a mean-field microkinetic model on RPBE//rev-vdW-DF2 (worse than guessing on published processes) run on thermal ALD of Ru films on a Ru(10-15) substrate by alternating pulses of Ru(η4-C4H6)(η6-C6H5Et) and O3, doses: 10 Pa for 2 s then 100 Pa for 10 s, with 5 s purges, PhEt: ethylbenzene (remark: this model missed its lab check; every site acts as a step edge in the model; the precursor already loosens a ligand as it lands; the model has no sink for the precursor's carbon, so any that stays limits growth; saturation is unsure, as dense layers rebuild the surface; no growth of Ru, with solid RuO2 favoured; that may be false, as this functional puts deposition too far uphill) finished: net Ru atom uptake per ALD cycle at 100 °C = 0.00 atoms/nm²